Within PBEsol, KO (space group P63/mmc) (remark: doubtful) is found to have a hole mass (harmonic mean over directions) of 3.016 m_e. Experiment gives ZnS (zincblende, F-43m) at ambient pressure a hole mass of 0.59 m_e (300 K). cubic ZnS (at 5 GPa) was studied in PBE, where its hole mass (harmonic mean over directions) equals 0.372 m_e. tetragonal ZrO2 (+1% [110] uniaxial strain) was studied in PBEsol (remark: doubtful), where its hole mass (harmonic mean over directions) equals 1.444 m_e. Within PBE, dolomite CaMgC2O6 (space group R-3) (remark: doubtful) is found to have a hole mass (harmonic mean over directions) of 4.232 m_e.